First-principles data

ReAl2 intermetallic in Fddd; r²SCAN; calculated band gap: 0.00 eV
Mg2VN3 in Cmc21; r2SCAN, for one domain at 0 K; size of the longitudinal piezoelectric coefficient d along c: 33.2 pC/N
calcite-type InBO3 in R-3c; r2SCAN+rVV10, averaged at 300 K; mean hole mass: 1.73 mₑ
Fe7Al12 in P-1; r²SCAN; net magnetic moment: 0.00 μB/atom
Tl2Se3 (thallium selenide) in C2/c; r²SCAN; net magnetic moment: 0.00 μB/atom
Cu2MoO5 (copper molybdenum oxide) in C2/m; r2SCAN+U; free path beyond which half of the heat is carried at 300 K by the Boltzmann equation in r2SCAN+U: 10.1 nm; share of the heat-carrying phonons' scattering that is by four-phonon collisions at 300 K by the Boltzmann equation in r2SCAN+U: 26.0 %; rise in the lattice thermal conductivity in r2SCAN+U at 300 K with one isotope of each element: 0.33 %
SrPdTeO6 in P-31c, temperature: 600, bands: hse06, carriers: electrons, doping: 19; AMSET without the carriers' screening of phonons (r2SCAN's bands fitted to HSE06's, with spin-orbit coupling); mobility of electrons at 600 K by AMSET: 1 cm²/(V s); mobility of electrons at 600 K by AMSET along the second-best axis: 1 cm²/(V s); share of polar phonons in the pure crystal's scattering of electrons at 600 K: 92 %; rate at which polar phonons scatter electrons in the pure crystal at 600 K: 760.2 per ps; mobility with 10¹⁹ electrons per cm³ at 600 K by AMSET: 0.0 cm²/(V s); conductivity with 10¹⁹ electrons per cm³ at 600 K by AMSET: 1 S/cm
SiSe in Cmc21, (010) facet; r2SCAN+rVV10; ionization energy: 4.95 eV
MgSi2 (magnesium silicide) in P4332; r²SCAN; formation energy: 0.24 eV/atom
LiGa3P2Se2 in Fmm2; r²SCAN; formation energy: -0.67 eV/atom
YAuIn2 intermetallic in I4/mmm; r²SCAN; formation energy: -0.64 eV/atom
Cu in Fm-3m, (100) surface; r²SCAN; surface energy: 1.76 J/m2; vs measured: surface energy 1.7 J/m² (single crystal, (100) face, 300 K)